MgS (F-43m), on the r2SCAN structure; HISS; calculated least direct gap: 5.09 eV
tetragonal TlS (I4/mcm); HSE06, corrected for spin-orbit coupling; calculated least direct gap: 1.40 eV; vs experiment: TlS (α-NaFeO2 type, R-3m): optical gap = 1.0 eV (normal conditions, approximate, optical absorption)
cubic boron arsenide (F-43m, cubic); r2SCAN; calculated least direct gap: 3.44 eV; vs experiment: smallest direct gap = 4.12 eV (298 K, ellipsometry)
CsTmZnTe3 (Cmcm, orthorhombic), geometry: r2SCAN-rVV10; LC-ωPBE (remark: 4f levels left out); calculated least direct gap: 6.41 eV